Calculated properties

With HSE06+SOC, we obtain for the SiGe (50% Ge)–Si0.8125Ge0.0625Sn0.125 heterointerface, pseudomorphic on Ge(001) (remark: the electron barrier from the first layer into the second missed its lab check) an electron barrier from the first layer into the second of -0.064 eV, a hole barrier from the first layer into the second of 0.136 eV and a calculated second layer's gap of 0.745 eV. With r2SCAN, we obtain for the Mössbauer hyperfine parameters of 193Ir in In2IrY5 (Pnma) a quadrupole splitting (Ir) of -2.67 mm/s, a field gradient Vzz (Ir) of -17.0 ×10²¹ V/m² and a field gradient's asymmetry (Ir) of 0.33. Calculations on the 197Au Mössbauer spectrum of MgRhAu2 (I4/mmm) with r2SCAN yield a quadrupole splitting (Au) of 0.21 mm/s, a field gradient Vzz (Au) of 2.01 ×10²¹ V/m² and a field gradient's asymmetry (Au) of 0.00. Calculations on La2Sn5 on InGaP2(001) with r²SCAN with HSE06 band edges (remark: this method failed its lab check) yield an electron barrier of 0.18 eV and a hole barrier of 1.55 eV. Calculations on monoclinic CrSrO4 (at the r²SCAN equilibrium geometry) with evGW0 yield a calculated least direct gap of 5.59 eV. Calculations on IrFe2Ta (P4/mmm) with r2SCAN yield a field gradient Vzz (Ir) of 5.44 ×10²¹ V/m², a field gradient's asymmetry (Ir) of 0.00, a quadrupole coupling size (Ir) of 107 MHz and a highest NQR line (Ir) of 53.7 MHz. With HSE06+SOC, we obtain for ZnGeAsP (R3m) a undoped Seebeck coefficient (300 K) of -42 μV/K, a undoped Seebeck coefficient (600 K) of -36 μV/K and a undoped Seebeck coefficient (900 K) of -60 μV/K. Calculations on AlCoV (Cmcm) with r²SCAN+SOC yield a magnetic anisotropy constant of 0.055 MJ/m³ and a magnetic anisotropy energy of 0.012 meV per magnetic atom. With r2SCAN, we obtain for InIr4B4 (P42/n) a field gradient Vzz (Ir) of 16.9 ×10²¹ V/m², a field gradient's asymmetry (Ir) of 0.83, a quadrupole coupling size (Ir) of 333 MHz and a highest NQR line (Ir) of 185 MHz. With r²SCAN+rVV10 shifted to the HSE06 gap, we obtain for C30H24N4 (P-1) an onset of direct absorption at 10 per μm of 3.22 eV. Calculations on AgSrP (P63/mmc) with r²SCAN+SOC (remark: The undoped crystal's own electrons and holes change the coefficient by 10 μV/K or more up to 10¹⁸ per cm³ at 600 K and up to 10¹⁹ at 900 K, and the second set's often at heavier doping and lower temperature too. Those values hang on the gap, and on giving electrons and holes the same relaxation time. r2SCAN usually makes a gap too narrow. HSE06 gives these bands a gap of 0.89 eV) yield a undoped Seebeck coefficient (c, 300 K) of 341 μV/K and a undoped Seebeck coefficient (c, 600 K) of 164 μV/K. With HSE06+SOC, we obtain for n-type carriers in FeMnTaGe (F-43m) a Seebeck coefficient at 600 K (doping 1e+18 per cm³) of -532 μV/K, a Seebeck coefficient at 600 K (doping 1e+19 per cm³) of -335 μV/K, a Seebeck coefficient at 600 K (doping 1e+20 per cm³) of -154 μV/K and a Seebeck coefficient at 600 K (doping 1e+21 per cm³) of -34 μV/K. With r2SCAN, we obtain for the Mössbauer hyperfine parameters of 193Ir in Ga2IrHf6 (P-62m) a quadrupole splitting (Ir) of 7.78 mm/s, a field gradient Vzz (Ir) of 50.4 ×10²¹ V/m² and a field gradient's asymmetry (Ir) of 0.00. With r²SCAN+rVV10 with HSE06 band edges, we obtain for Bi2Te3(0001) covered by WO3(001) a valence offset (film less substrate) of -2.40 eV and a conduction offset (film less substrate) of -0.82 eV. Calculations on In_{Se} in In2BaSe4 (Fddd) (32h position, fractional coordinates 0.02, 0.09, 0.75) with r²SCAN+rVV10 with HSE06 band edges (remark: further charges may be stable) yield a transition level above valence band (+3/+2) of 0.39 eV. With r2SCAN, we obtain for the Mössbauer hyperfine parameters of 193Ir in Ga6IrCoBa2 (R-3m) a quadrupole splitting (Ir) of -0.44 mm/s, a field gradient Vzz (Ir) of -2.84 ×10²¹ V/m² and a field gradient's asymmetry (Ir) of 0.00. Calculations on Ni_{Sn} in non-crystalline tin-oxygen (33.3 at.% Sn and 66.7 at.% O) (arithmetic mean over sites) with HSE06 (remark: this method missed its lab check; a learned potential made the glass; often inside a band) yield a vertical level above valence band (charge -1 to -2) of 2.93 eV and a vertical level below conduction band (charge -1 to -2) of -0.62 eV. Calculations on Ir9FeMn2 (P4/mmm) with r²SCAN+SOC yield an orbital moments (spins along c, Fe) of 0.102 μB and an orbital moments (spins along [110], Fe) of 0.104 μB. With r2SCAN, we obtain for the Mössbauer hyperfine parameters of 197Au in AuLaBaO3 (Cmcm) a quadrupole splitting (Au) of -5.89 mm/s, a field gradient Vzz (Au) of -55.3 ×10²¹ V/m² and a field gradient's asymmetry (Au) of 0.14. Calculations on AuSr2Si (Amm2) with r2SCAN yield a field gradient Vzz (Au) of -42.4 ×10²¹ V/m², a field gradient's asymmetry (Au) of 0.06, a quadrupole coupling size (Au) of 561 MHz and a highest NQR line (Au) of 281 MHz. With r²SCAN+rVV10, we obtain for PuHgCsS3 (Cmcm) a quadrupole coupling size (Hg) of 244 MHz and a highest NQR line (Hg) of 122 MHz. With r2SCAN, we obtain for IrSrO3 (R-3c) a bulk over shear modulus of 2.78, a longitudinal sound speed of 5.63 km/s, a transverse sound speed of 2.78 km/s, a mean sound speed of 3.12 km/s, a Debye temperature of 402 K and a minimum lattice thermal conductivity of 1.2 W/(m K). With r2SCAN, we obtain for Co2Ni3Ir (Cmmm) a quadrupole coupling size (Ir) of 43.4 MHz and a highest NQR line (Ir) of 21.7 MHz. With r²SCAN+SOC, we obtain for hole carriers in InBi3S6 (R3m) (remark: The undoped crystal's own electrons and holes change the coefficient by 10 μV/K or more up to 10¹⁸ per cm³ at 600 K and up to 10¹⁹ at 900 K, and the second set's often at heavier doping and lower temperature too. Those values, of which some even have their sign reversed, hang on the gap, and on giving electrons and holes the same relaxation time. r2SCAN usually makes a gap too narrow. HSE06 gives these bands a gap of 0.81 eV) a highest power factor over relaxation time (with a coefficient of at least 100 microvolt per K, 300 K) of 3.6 ×10¹⁰ W/(m K² s). Calculations on NbZrMn2O8 (Cmmm) with r2SCAN yield a Curie Weiss temperature of -150 K. Calculations on OsCs2Cl4F2 (I4/mmm) with r²SCAN+rVV10 yield a quadrupole coupling size (Os) of 554 MHz and a highest NQR line (Os) of 277 MHz. With r²SCAN with HSE06 band edges, we obtain for Mg_{Ga} in Ga2AuCuO4 (P-6m2) (optimal growth conditions for forming the defect) a formation energy with Fermi level in mid gap of -0.18 eV. Calculations on Mo2WSe6 (P3m1) with HSE06+SOC yield a undoped Seebeck coefficient with scattering by density of states (600 K) of 932 μV/K. With r2SCAN, we obtain for AlMnO3 (P-1) a Neel temperature of 86 K, a mean field temperature of 228 K and a Curie Weiss temperature of -219 K. Calculations on Ti3FeRh2Al3 (P-62m) with r²SCAN+SOC yield an orbital moments (spins along [210], Fe) of 0.014 μB and an orbital moments (spins along c, Fe) of 0.004 μB. With r2SCAN, we obtain for the Mössbauer hyperfine parameters of 193Ir in Al2IrRhMn2Ti2 (P-4m2) a quadrupole splitting (Ir) of 0.85 mm/s, a field gradient Vzz (Ir) of 5.45 ×10²¹ V/m² and a field gradient's asymmetry (Ir) of 0.30. Calculations on hole carriers in V2ZnO2F8 (P-1) with HSE06+SOC (remark: The holes are so heavy that they may hop rather than move in bands, which the calculation assumes) yield a Seebeck coefficient at 900 K (doping 1e+18 per cm³) of 900 μV/K, a Seebeck coefficient at 900 K (doping 1e+19 per cm³) of 702 μV/K, a Seebeck coefficient at 900 K (doping 1e+20 per cm³) of 504 μV/K and a Seebeck coefficient at 900 K (doping 1e+21 per cm³) of 305 μV/K.